Computed values

Within HSE06-D3//r2SCAN+rVV10, hexafluorobutadiene adsorbed on hydroxylated monoclinic HfO2(-111), with 2.3 terminal OH and 2.3 bridging OH per nm² (0.76 intact molecules per nm²) (remark: not checked against measurements; a bond of the surface opens) is found to have an adsorption energy (negative if bound) of -1.04 eV.